Calculated properties

Compound	Symmetry	Functional	Remark	Energy of mixing from Au5Sn and Cu5Sn in the R32 structure [meV/atom]
Cu2Au3Sn	P1	DFT-PBEsol	doubtful: the cell and its end members may not have kept one structure	-4.702